Computed values

In-Ga-O in the amorphous phase (In:Ga at. ratio 3:1), O atom (bonded to 3 In and 1 Ga; 3.08 Å from the defect) at an O vacancy holding two H (charge 0; as two H on metals; the missing O was bonded to 3 In and 1 Ga; nearest metals Ga at 2.1 Å, In at 2.2 Å, In at 2.2 Å, In at 2.3 Å and In at 3.6 Å) | LAK on r2SCAN geometries (remark: such values missed their lab check; a learned potential made the glass) | NQCC C_Q for ¹⁷O: 2.57 MHz
amorphous InGaZnO4 (cooled at 3 K/ps), O atom (bonded to 2 In and 1 Zn; 3.64 Å from the defect) at an O vacancy with one H 2.3 Å away (charge -1; as H on metal; the missing O was bonded to 2 In and 1 Ga; the metals nearest to the vacant site are Ga at 1.4 Å, In at 1.8 Å, In at 2.2 Å, Ga at 3.3 Å and Zn at 3.5 Å) | LAK on r2SCAN geometries (remark: such values missed their lab check; a learned potential made the glass; metals trap two of the electrons, and in HSE06 such forms are almost never as stable as charge +1) | NQCC C_Q for ¹⁷O: 4.01 MHz
amorphous In-Ga oxide (In:Ga = 1:5), O atom (bonded to 1 In and 2 Ga; 2.82 Å from the defect) at an O vacancy (charge 0; the missing O was bonded to 1 In and 2 Ga; nearest metals In at 1.4 Å, Ga at 1.5 Å, Ga at 2.5 Å, In at 3.4 Å and Ga at 3.6 Å) | r²SCAN (remark: such values missed their lab check; a learned potential made the glass) | NQCC C_Q for ¹⁷O: 4.88 MHz | asymmetry parameter of the nuclear quadrupole interaction: 0.24
amorphous In-Ga-Zn oxide (In:Ga:Zn = 1:3:2), O atom (bonded to 2 Ga and 1 Zn at 1.85 to 1.93 Å), defect-free, quenched sample 8 | LAK on r2SCAN geometries (remark: such values missed their lab check; a learned potential made the glass) | NQCC C_Q for ¹⁷O: 4.42 MHz
amorphous In-Ga-Zn oxide (In:Ga:Zn = 2:1:1), O atom (neighbours Ga at 2.03 Å (which has 5 O), In at 2.11 Å (5 O), In at 2.14 Å (5 O), In at 2.24 Å (4 O); 2.49 Å from the defect) at an O vacancy holding one H (charge +1; as H on metal; the missing O was bonded to 3 In; nearest metals In at 1.9 Å, In at 2.1 Å, In at 2.3 Å, In at 3.1 Å and Ga at 3.3 Å) | r²SCAN (remark: such values missed their lab check; a learned potential made the glass; the sign means little, as η is near 1) | NQCC C_Q for ¹⁷O: 1.71 MHz | asymmetry parameter of the nuclear quadrupole interaction: 0.90
In-Zn-O in the amorphous phase (In:Zn at. ratio 5:1), O atom (bonded to 1 In and 3 Zn; 3.18 Å from the defect) at interstitial H (charge -1; as a hydroxyl; nearest metals Zn at 2.4 Å, Zn at 2.4 Å, Zn at 2.5 Å, In at 2.5 Å and In at 3.1 Å) | HSE06 on r2SCAN geometries (remark: such values missed their lab check; a learned potential made the glass; metals trap two of the electrons, and in HSE06 such forms are almost never as stable as charge +1; includes a lasting rearrangement of the glass) | NQCC C_Q for ¹⁷O: -1.70 MHz
amorphous In-Ga oxide (In:Ga = 1:1), O atom (bonded to 1 In and 2 Ga; 3.55 Å from the defect) at an O vacancy (charge +2; the missing O was bonded to 2 In and 1 Ga; nearest metals In at 2.1 Å, In at 2.7 Å, Ga at 3.0 Å, Ga at 3.0 Å and Ga at 3.2 Å) | LAK on r2SCAN geometries (remark: such values missed their lab check; a learned potential made the glass; includes a lasting rearrangement of the glass) | NQCC C_Q for ¹⁷O: 4.92 MHz
Ga-Zn-O in the amorphous phase (Ga:Zn at. ratio 5:1), O atom (bonded to 2 Ga and 2 Zn at 1.90 to 2.07 Å), defect-free, quenched sample 6 | r2SCAN with semicore states (remark: such values missed their lab check; a learned potential made the glass) | NQCC C_Q for ¹⁷O: 1.45 MHz
a-In–Ga–Zn–O with cation ratio In:Ga:Zn = 1:3:6, O atom (bonded to 1 In and 3 Zn; 2.57 Å from the defect) at an O vacancy holding one H (charge -1; as H on metal; the missing O was bonded to 1 In, 1 Ga and 2 Zn; nearest metals Zn at 1.5 Å, Ga at 1.7 Å, Zn at 2.0 Å, In at 2.6 Å and Ga at 3.5 Å) | HSE06 on r2SCAN geometries (remark: such values missed their lab check; a learned potential made the glass; metals trap two of the electrons, and in HSE06 such forms are almost never as stable as charge +1) | NQCC C_Q for ¹⁷O: -1.91 MHz
In-Zn-O in the amorphous phase (In:Zn at. ratio 1:2), O atom (bonded to 1 In and 2 Zn; 3.86 Å from the defect) at interstitial H (charge -1; as a hydroxyl; nearest metals Zn at 2.3 Å, In at 2.4 Å, Zn at 2.5 Å, Zn at 2.6 Å and In at 3.1 Å) | HSE06 on r2SCAN geometries (remark: such values missed their lab check; a learned potential made the glass; it may ionize in a larger cell; metals trap two of the electrons, and in HSE06 such forms are almost never as stable as charge +1; includes a lasting rearrangement of the glass) | NQCC C_Q for ¹⁷O: 4.33 MHz
a-In–Ga–Zn–O with cation ratio In:Ga:Zn = 3:2:1, O atom (bonded to 3 In and 1 Ga; 2.64 Å from the defect) at interstitial H (charge +1; as a hydroxyl; nearest metals Ga at 2.5 Å, In at 2.6 Å, Ga at 2.6 Å, In at 2.7 Å and In at 2.8 Å) | HSE06 on r2SCAN geometries (remark: such values missed their lab check; a learned potential made the glass) | NQCC C_Q for ¹⁷O: 2.65 MHz
In-Ga-O in the amorphous phase (In:Ga at. ratio 1:2), O atom (bonded to 1 In and 2 Ga; 3.85 Å from the defect) at an O vacancy holding two H (charge 0; as two H on metals; the missing O was bonded to 3 Ga; nearest metals Ga at 1.9 Å, Ga at 2.3 Å, Ga at 2.4 Å, Ga at 2.9 Å and Ga at 3.0 Å) | r²SCAN (remark: such values missed their lab check; a learned potential made the glass) | NQCC C_Q for ¹⁷O: 5.24 MHz | asymmetry parameter of the nuclear quadrupole interaction: 0.11
a-In–Ga–Zn–O with cation ratio In:Ga:Zn = 2:1:3, O atom (bonded to 2 In, 1 Ga and 1 Zn; 3.54 Å from the defect) at interstitial H (charge -1; as a hydroxyl; nearest metals Zn at 2.5 Å, Zn at 2.6 Å, In at 2.8 Å, Ga at 3.0 Å and In at 3.2 Å) | HSE06 on r2SCAN geometries (remark: such values missed their lab check; a learned potential made the glass; it may ionize in a larger cell; metals trap two of the electrons, and in HSE06 such forms are almost never as stable as charge +1; includes a lasting rearrangement of the glass) | NQCC C_Q for ¹⁷O: 2.43 MHz
amorphous In-Ga-Zn oxide (In:Ga:Zn = 5:1:6), O atom (bonded to 1 In, 1 Ga and 1 Zn; 3.99 Å from the defect) at interstitial H (charge -1; as H on metal; nearest metals Zn at 1.6 Å, Zn at 1.9 Å, In at 2.0 Å, Zn at 2.2 Å and In at 3.4 Å) | r²SCAN (remark: such values missed their lab check; a learned potential made the glass; usually not the lowest form at this charge) | NQCC C_Q for ¹⁷O: 4.37 MHz | asymmetry parameter of the nuclear quadrupole interaction: 0.61
a-In–Ga–Zn–O with cation ratio In:Ga:Zn = 1:1:2, O atom (bonded to 1 Ga and 2 Zn; to 2 Ga and 1 Zn without the defect; 3.38 Å from the defect) at interstitial H (charge -1; as H on metal; nearest metals Ga at 1.6 Å, In at 2.2 Å, Zn at 2.6 Å, Zn at 2.7 Å and Ga at 3.6 Å) | r²SCAN (remark: such values missed their lab check; a learned potential made the glass; usually not the lowest form at this charge; includes a lasting rearrangement of the glass) | NQCC C_Q for ¹⁷O: 4.98 MHz | asymmetry parameter of the nuclear quadrupole interaction: 0.39
a-In–Ga–Zn–O with cation ratio In:Ga:Zn = 1:2:1, O atom (bonded to 1 In and 2 Ga at 1.84 to 2.27 Å), defect-free, quenched sample 5 | LAK on r2SCAN geometries (remark: such values missed their lab check; a learned potential made the glass) | NQCC C_Q for ¹⁷O: -3.50 MHz